Ta2Ge2C (space group P-3m1); DFT-r2SCAN; ρ: 10.83 g/cm3; energy relative to the most stable decomposition products: 253 meV per atom; atomization energy per atom: 6.43 eV/atom; N(E_F): 0.38 per eV per atom
MgGe2W3O12 (space group R-3c); DFT-r2SCAN; total magnetic moment per atom: 0.0 μ_B/atom
Bi8As8O23 (space group P1); G0W0 with spin-orbit coupling; calculated VBM–CBM gap: 2.9 eV
Pt3Rh6Se16 (space group P3m1); r²SCAN+rVV10; total magnetic moment per atom: 0.0 μ_B/atom